Compound & Space group & Case & Functional & Remark & Result \\
\hline
BaAgCuSb2 & P4/nmm, tetragonal & neutral Sb vacancy defect (VSb) (5-fold site), 30-atom simulation cell & DFT (LDA) & - & density of states within about 0.4 eV of the Fermi level 0.358 states/eV per atom \\
Ba4AsSe2 & Cmcm, orthorhombic & Al dopant on an As site (AlAs), 25% Al-doped & DFT-PBEsol & - & density of states within about 0.4 eV of the Fermi level 0.615 states/eV per atom \\
Pu2O2ICl & P4mm, tetragonal & - & DFT-PBEsol & doubtful & density of states within about 0.4 eV of the Fermi level 1.821 states/eV per atom; spin polarisation near the Fermi level 100 % \\
Rh2Zn4GeSi & P-6m2 & neutral Ge interstitial, 32-atom cell & DFT (r2SCAN) & doubtful: the average over energy may be far from the value at the Fermi level itself, and can even change the other way & density of states within about 0.4 eV of the Fermi level 0.228 states/eV per atom \\
TiPt8 & I4/mmm, tetragonal & Au dopant on a Pt site (AuPt) (next to 11 Pt and 1 Ti), 12.5% Au-doped & AM05 & - & density of states within about 0.4 eV of the Fermi level 0.826 states/eV per atom \\
RuCu3Al6 & P3m1 & - & DFT-PBEsol & - & density of states within about 0.4 eV of the Fermi level 0.220 states/eV per atom \\
ZrNi5As & P4/mmm, tetragonal & Sn dopant on an As site (SnAs), substituted fraction x = 1/4 & DFT-PBEsol & - & density of states within about 0.4 eV of the Fermi level 0.417 states/eV per atom \\
Mg5IrPt4 & P4/mmm & neutral Ir vacancy, 40-atom cell & hybrid DFT (HSE06) & - & density of states within about 0.4 eV of the Fermi level 0.240 states/eV per atom \\
Au2CuGa2 & Fmm2, orthorhombic & - & r2SCAN+SOC & - & density of states within about 0.4 eV of the Fermi level 0.292 states/eV per atom \\
Co21B6Ge2 & Fm-3m, cubic & Pt dopant on a Co site (PtCo) (next to 12 Co), substituted fraction x = 1/21 & TM & - & density of states within about 0.4 eV of the Fermi level 0.955 states/eV per atom; spin polarisation near the Fermi level -31.67 %; net spin moment of the cell 18.21 μB; largest spin moment on one atom 1.226 μB \\
AuIn2 & P31m, trigonal & - & DFT-PBEsol & - & density of states within about 0.4 eV of the Fermi level 0.415 states/eV per atom \\
hexagonal PtSn & - & - & OFR2 & - & density of states within about 0.4 eV of the Fermi level 0.363 states/eV per atom \\
FeRh5Pt4 & P4/mmm, tetragonal & Ni dopant on a Pt site (NiPt) (site 2 of 2), 25% Ni-doped & DFT (r2SCAN) & not the ground state; doubtful & density of states within about 0.4 eV of the Fermi level 1.263 states/eV per atom; spin polarisation near the Fermi level -0.93 %; net spin moment of the cell 4.847 μB; largest spin moment on one atom 3.297 μB \\
Sr2PtPd3 & R-3m, rhombohedral & neutral Pt vacancy defect (VPt), 24-atom simulation cell & DFT (r2SCAN) & - & density of states within about 0.4 eV of the Fermi level 0.392 states/eV per atom \\
ordered Co3Al1.5Ga2.5 & Pm, monoclinic & - & HISS & - & density of states within about 0.4 eV of the Fermi level 0.424 states/eV per atom \\
Mg5Ga4Al4 & I4/m, tetragonal & - & DFT-PBEsol & - & density of states within about 0.4 eV of the Fermi level 0.370 states/eV per atom; shear modulus (Hill average) 24.19 GPa; Young's modulus (Hill average) 63.59 GPa; elastic constant C11 86.01 GPa; elastic constant C12 44.32 GPa; elastic constant C13 36.67 GPa \\
Sn2Si5C4Ge3 & P1, triclinic & - & DFT (r2SCAN) & - & density of states within about 0.4 eV of the Fermi level 0.106 states/eV per atom \\
ordered PtS0.75Te1.25 & P3m1, trigonal & neutral Pt vacancy defect (VPt) (site 4 of 4), 36-atom simulation cell & r2SCAN+rVV10 & - & density of states within about 0.4 eV of the Fermi level 0.372 states/eV per atom \\
ordered InP0.8As0.2 & C2/m, monoclinic & neutral In vacancy defect (VIn) (site 1 of 3), 30-atom simulation cell & hybrid DFT (HSE06) & - & density of states within about 0.4 eV of the Fermi level 0.457 states/eV per atom \\
V2CrCo & P4/mmm & - & r2SCAN+rVV10 & doubtful & density of states within about 0.4 eV of the Fermi level 0.761 states/eV per atom; spin polarisation near the Fermi level 61.17 %; largest spin moment on one atom 1.261 μB \\
RhCoNi4Al6 & Pmm2, orthorhombic & Au dopant on a Ni site (AuNi) (site 4 of 4), substituted fraction x = 1/8 & DFT-PBEsol & - & density of states within about 0.4 eV of the Fermi level 0.474 states/eV per atom; spin polarisation near the Fermi level -0.51 %; net spin moment of the cell 0.464 μB; largest spin moment on one atom 0.257 μB \\
Mg4Pd2Sn5 & P2/m, monoclinic & neutral Mg self-interstitial (Mg(i)), 33-atom simulation cell & AM05 & - & density of states within about 0.4 eV of the Fermi level 0.393 states/eV per atom \\
VPt3 & Pm-3m & Sc substituting for Pt, 1 in 24 & DFT-PBEsol & - & density of states within about 0.4 eV of the Fermi level 0.994 states/eV per atom; spin polarisation near the Fermi level 65.92 %; net spin moment of the cell 12.35 μB; largest spin moment on one atom 1.546 μB \\
B5N4As & Imm2, orthorhombic & - & DFT (r2SCAN) & - & density of states within about 0.4 eV of the Fermi level 0.016 states/eV per atom \\